Au2 Cu2 Ni1 (C2/m) | DFT-r2SCAN | Ni 3d PDOS at EF (states/eV/Ni atom): 1.01 | Cu 3d PDOS at EF (states/eV/Cu atom): 0.11 | Au 5d PDOS at EF (states/eV/Au atom): 0.11
Mg1 O12 Sr4 Ti3 (Im-3m) | DFT-r2SCAN | net spin moment: 0.10 Bohr magnetons per atom
MgGaAl (F-43m) | DFT-r2SCAN | mean atomic volume: 19.8 Å3/atom
La4 Ni2 Sn5 (C2/m) | DFT-r2SCAN | ε″ (interband, 0.5 eV): 34 | ε″ (interband, 0.75 eV): 26 | ε″ (interband, 1 eV): 25 | ε″ (interband, 1.25 eV): 22 | ε″ (interband, 1.5 eV): 23 | ε″ (interband, 2 eV): 18